crystal, space group, case, theory, remark, result
NiPtSi2, #11, phosphorus dissolved at low concentration, r²SCAN, -, heat of solution of P 0.09 eV; heat of solution of P at saturation 0.78 eV; change of volume by one atom of P 0.2 Å³; excess of the heat at saturation over that from the element 0.69 eV
ordered Zr0.5Ti2.5N2, #12, (100) surface, r²SCAN, "on the Ti2N side of (100), nearest to Ti", barrier to splitting adsorbed H2O in r2SCAN 0.15 eV; transition-state energy for splitting H2O in r2SCAN -0.71 eV
Li2PdSn, #216, -, r2SCAN+rVV10, -, net moment 0.0 μB/atom
ScAg3In2, #189, (10-10) surface, r²SCAN, -, work function 4.3 eV